Simulation summary

DFT-PBEsol predicts that a (112̄0)-oriented surface of NiPt [R3̄m, rhombohedral] (d_slab = 4.0 Å) has a work function Φ of 5.00 eV.
As measured, Fe (Im-3m) has a work function of 4.4 eV (photoelectric). DFT-PBE gives a (112̄0)-oriented surface of hcp elemental iron [P6₃/mmc, hexagonal] (d_slab = 4.9 Å) (remark: doubtful) a work function Φ of 3.83 eV.
DFT (LDA) gives the (010) surface of HfSnO4 [Cmmm] (3.4 Å film) a work function Φ of 6.29 eV.
DFT-PBEsol predicts that a (110)-oriented surface of TiTaRu₂ [Fm3̄m, cubic] (d_slab = 4.4 Å) has a work function Φ of 4.44 eV.